Computed values

crystal  symmetry  method  shear modulus [GPa]  Young's modulus [GPa]  experiment
trigonal AgCr2As2S4  P3m1  r²SCAN  26  68  -
ilmenite CdTiO3  R-3  r2SCAN+U+rVV10  58  157  CdTiO3 (perovskite, Pnma): shear modulus 98 GPa (isotropic aggregate value)
rhombohedral RbTi4O3N2  R-3m  r2SCAN+rVV10  115  289  -
monoclinic Ac2SbN  P2_1/m  r²SCAN  25  65  -
rhombohedral KCuSc2S4  R3m  r2SCAN+rVV10  38  97  -
HfSn2O6  Pmmm  r²SCAN  101  262  -
monoclinic Y3Ir3Si  C2/m  r²SCAN  40  107  -
trigonal SrLa2GeTe2  P-3m1  r2SCAN+rVV10  31  77  -
LaBiO4  P21  r²SCAN  49  130  -
monoclinic CsC5  C2/m  r2SCAN+rVV10  70  178  -
monoclinic Cd30SnSe22S10  Cm  r2SCAN+rVV10  15  40  -
trigonal NaPr9Si6O24S2  P3  r²SCAN  55  143  -
tetragonal KInTe2  I4/mcm  r2SCAN+rVV10  14  34  -
monoclinic Ni4GaGe3  P2_1/m  r²SCAN  65  170  -
rhombohedral Ga7Se10  R32  r2SCAN+rVV10  21  52  -
orthorhombic GeNb2Mo2S8  Cmce  r²SCAN  46  111  -
rhombohedral YZrAs2  R-3m  r²SCAN  64  160  -
orthorhombic Ba16LaCu7TaTe7O48  Cmmm  r2SCAN+U  62  159  -
monoclinic iron diselenide  P2_1/c  r2SCAN+rVV10  108  254  -
triclinic Ba7CuAl17Se32  P1  r²SCAN  19  47  -
NaCaSn3GeAs4  Pm  r2SCAN+rVV10  35  85  -
tetragonal Li7BiTe2  I4/mmm  r2SCAN+rVV10  22  53  -
2H-niobium diselenide  P6_3/mmc  r2SCAN+rVV10  27  68  -
MnSn3  P-1  r²SCAN  17  45  -
monoclinic LiAgZn4Al2O8  P2_1  r²SCAN  44  118  -
pilsenite (Bi4Te3)  -  r2SCAN+D4  20  51  -
rhombohedral Zr5Pd6Sn9  R3m  r²SCAN  37  98  -
NiZnAs  P-42m  r²SCAN  44  117  -
hexagonal KNbTe2  P6_3/mmc  r2SCAN+rVV10  32  79  -
orthorhombic lead(II) oxide  Ibam  r2SCAN+rVV10  15  38  -
tetragonal Rb2Mg2SbAs  P4mm  r²SCAN  16  39  -
InGa3O6  Cm  r²SCAN  66  175  -